DFT results

## In6Ga6Te2SSe9 (P31m)
PBE+D3 results
remark: doubtful: it includes the strain energy of another functional's geometry
In2Ga2SSe3–In2Ga2TeSe3 mixing energy (P3m1 endmembers as reference): -5.270 meV/atom